Simulation summary

According to r2SCAN, an In atom (neighbours O at 2.12, 2.12, 2.16, 2.16, 2.18 and 2.57 Å; nearest metal Ga at 2.86 Å; 4.51 Å from the defect) at an O vacancy (charge +1; the missing O was bonded to 1 In, 1 Ga and 2 Zn; nearest metals Ga at 1.9 Å, Zn at 2.0 Å, Zn at 2.3 Å, In at 2.5 Å and Zn at 3.0 Å) in amorphous InGaZnO₄ quenched at 3 K/ps (remark: not checked against measurements; a learned potential made the glass; this method's Ga and In couplings were 30 to 70% too small in two measured radicals; the isotropic part lacks core polarization; this form is never the stable one in HSE06) has an A_iso(¹¹⁵In) of 90.4 MHz, a smallest-magnitude principal value of the ¹¹⁵In hyperfine tensor of 88.9 MHz, an intermediate-magnitude principal value of the ¹¹⁵In hyperfine tensor of 89.2 MHz and a principal ¹¹⁵In hyperfine coupling constant of greatest magnitude of 93.2 MHz.